Calculated properties

With r²SCAN, we obtain for monoclinic HgNa2SiSeTe3 (space group Cm, monoclinic) a Hill-averaged shear modulus GH of 8.56 GPa, a Young's modulus (Voigt–Reuss–Hill average) of 22.77 GPa, a largest normal-mode wavenumber at the simulation cell's Brillouin-zone center of 416.8 cm^-1, a νH of 0.330, a speed of sound (longitudinal, polycrystalline) of 2.620 km s⁻¹ and a vt (polycrystal) of 1.319 km s⁻¹.
Calculations on tetragonal Sn2Ni2PbO7 (space group I4/mmm, tetragonal) with PBEsol (remark: not the ground state) yield a formation energy from the elements of -1.1 eV/atom.
With HSE06, we obtain for orthorhombic PtRuMoTa (space group Ama2, orthorhombic) an electronic density of states near the Fermi level (within about 0.2 eV) of 0.647 states/eV per atom.
With LDA, we obtain for hexagonal GaAuO2 (space group P63/mmc, hexagonal) (remark: without LO-TO splitting) a top zone-centre optical mode of 724 cm^-1.